Computed values

Task: estimate the r2SCAN+rVV10 on rev-vdW-DF2 geometries result for an ordered monolayer of the silanetriol C2H8O3Si (O-H* + R-Si(OH)3 → O-Si(OH)2R* + H2O, R = ethyl) on OH-terminated α-cristobalite SiO2(101) (single silanols, 4.9 nm⁻²) (4.9 molecules per nm², 2 per cell) (remark: not checked against measurements; the silanes aren't cross-linked).
Answer: reaction energy per molecule relative to the uncoated surface and gas-phase molecules (negative = favorable) -0.85 eV

Q: What does rev-vdW-DF2 give for an ordered monolayer of the phosphonic acid C10H6F17O3P (R-PO(OH)2 → RPO3H* + H*, R = 1H,1H,2H,2H-perfluorodecyl, H* on a surface anion) on bare monoclinic HfO2(001) substrate (3.79 molecules per nm², 1 per cell) (remark: not checked against measurements; includes a rearrangement of the surface)?
A: The reaction energy per molecule relative to the uncoated surface and gas-phase molecules (negative = favorable) is -4.14 eV and the reaction energy per unit area relative to the uncoated surface and gas-phase molecules (negative = favorable) is -15.7 eV/nm².

Q: What does BEEF-vdW on rev-vdW-DF2 geometries give for an ordered monolayer of the phosphonic acid C4H11O3P (R-PO(OH)2 → RPO3H* + H*, R = butyl, H* on a surface anion) on bare monoclinic WO3(001) substrate (1.84 molecules per nm², 1 per cell) (remark: not checked against measurements; protons moved, so the layer isn't quite the equation's product)?
A: The reaction energy per molecule relative to the uncoated surface and gas-phase molecules (negative = favorable) is -1.70 eV.

Task: estimate the r2SCAN+rVV10 on rev-vdW-DF2 geometries result for an ordered monolayer of the thiol C12H26S (R-SH → RS* + ½ H2, R = dodecyl) on pristine (110) facet of W (4.04 molecules per nm², 2 per cell) (remark: not checked against measurements).
Answer: reaction energy per molecule relative to the uncoated surface and gas-phase molecules (negative = favorable) -3.54 eV and substrate work function before coating 5.02 eV